Simulation summary

1. Al2LuLaO6 (I-42m, tetragonal), under biaxial strain of +3% in the (001) plane: DFT (PBE) theoretical Eg 4.12 eV
2. Pb2LaBa3 (Immm, orthorhombic): r2SCAN meta-GGA ΔHf -0.61 eV atom⁻¹